DFT results

Q: What does r²SCAN+rVV10 give for potassium cerium scandium sulfide (K4Ce3ScS8) (space group R-3m, rhombohedral)?
A: The average Bader charge of K is 0.80 e, the average Bader charge of Ce is 1.87 e, the average Bader charge of Sc is 1.91 e and the average Bader charge of S is -1.34 e.

Task: estimate the r2SCAN result for Ba2PdIn7 intermetallic (space group P-4m2, tetragonal).
Answer: average Bader charge of Ba 1.27 e, average Bader charge of Pd -0.79 e and average Bader charge of In -0.25 e

Q: What does r2SCAN give for lithium strontium iridium oxide (LiSr3IrO6) (space group C2/c, monoclinic)?
A: The average Bader charge of Li is 0.91 e, the average Bader charge of Sr is 1.59 e, the average Bader charge of Ir is 1.93 e and the average Bader charge of O is -1.27 e.

Task: estimate the r2SCAN result for HfCrGe (space group I4/mmm).
Answer: average Bader charge of Hf 1.38 e, average Bader charge of Cr 0.36 e and average Bader charge of Ge -1.74 e